First-principles data

1. Ru₆MnSi₅(001) slab in Cmmm, orthorhombic, a half-occupied layer of Si termination above 3 Ru: r2SCAN meta-GGA tensile surface stress τ averaged over in-plane directions 0.2 N/m
2. breyite (monocalcium silicate) in P1̄, triclinic, Si vacancy, 2i position, fractional coordinates 0.27, 0.77, 0.98: HSE06 hybrid DFT (remark: further charges may be stable) emission linewidth at 300 K for hole capture by the -2 charge state 0.97 eV